DFT results

With DFT-r2SCAN, we obtain for Ta$_2$Fe$_3$Si (space group P6$_3$/mmc) an EFG V$_{zz}$ (Ta) of -9.50 ×10²¹ V/m², a Ta-site field-gradient asymmetry parameter of 0.00, a magnitude of C$_Q$(Ta) of 728 MHz, a frequency of the uppermost Ta NQR line of 156 MHz, an EFG V$_{zz}$ (Fe) of -2.66 ×10²¹ V/m² and a Fe-site field-gradient asymmetry parameter of 0.85.
With DFT-r2SCAN, we obtain for Ni4As3SeS4 (space group R3) an EFG V$_{zz}$ (As) of 19.7 ×10²¹ V/m², an As-site field-gradient asymmetry parameter of 0.24, a magnitude of C$_Q$(As) of 148 MHz, a frequency of the uppermost As NQR line of 74.7 MHz, an EFG V$_{zz}$ (Se) of 37.2 ×10²¹ V/m² and a Se-site field-gradient asymmetry parameter of 0.06.
With r2SCAN+rVV10, we obtain for BiSnBS4 (space group P21) an EFG V$_{zz}$ (Bi) of -29.9 ×10²¹ V/m², a Bi-site field-gradient asymmetry parameter of 0.47, a magnitude of C$_Q$(Bi) of 305 MHz, a frequency of the uppermost Bi NQR line of 50.0 MHz, an EFG V$_{zz}$ (Sn) of -12.6 ×10²¹ V/m² and a Sn-site field-gradient asymmetry parameter of 0.22.
With DFT-r2SCAN, we obtain for OsPS (space group P21/c) an EFG V$_{zz}$ (P) of 11.5 ×10²¹ V/m², a P-site field-gradient asymmetry parameter of 0.10, an EFG V$_{zz}$ (S) of -4.82 ×10²¹ V/m², a S-site field-gradient asymmetry parameter of 0.55, a magnitude of C$_Q$(S) of 8.08 MHz and a frequency of the uppermost S NQR line of 4.24 MHz.
With DFT-r2SCAN, we obtain for ZnSbAsO$_6$ (space group P$\bar{3}$1c) an EFG V$_{zz}$ (Zn) of -0.41 ×10²¹ V/m², a Zn-site field-gradient asymmetry parameter of 0.00, a magnitude of C$_Q$(Zn) of 1.21 MHz, a frequency of the uppermost Zn NQR line of 0.362 MHz, an EFG V$_{zz}$ (Sb) of 7.12 ×10²¹ V/m² and a Sb-site field-gradient asymmetry parameter of 0.00.
Calculations on Y$_2$AuAl$_2$ (space group P4/mbm) with DFT-r2SCAN yield an EFG V$_{zz}$ (Y) of -5.24 ×10²¹ V/m², an Y-site field-gradient asymmetry parameter of 0.41, an EFG V$_{zz}$ (Al) of -2.18 ×10²¹ V/m², an Al-site field-gradient asymmetry parameter of 0.18, a magnitude of C$_Q$(Al) of 7.72 MHz and a frequency of the uppermost Al NQR line of 2.30 MHz.
Calculations on NiIr$_3$Sb$_8$ (space group P2/m) with DFT-r2SCAN yield an EFG V$_{zz}$ (Ni) of -2.55 ×10²¹ V/m², a Ni-site field-gradient asymmetry parameter of 0.36, a magnitude of C$_Q$(Ni) of 9.98 MHz and a frequency of the uppermost Ni NQR line of 5.10 MHz.
With DFT-r2SCAN, we obtain for Sc$_2$VC$_3$ (space group Pbam) an EFG V$_{zz}$ (V) of 4.49 ×10²¹ V/m², a V-site field-gradient asymmetry parameter of 0.63, a magnitude of C$_Q$(V) of 5.65 MHz and a frequency of the uppermost V NQR line of 1.16 MHz.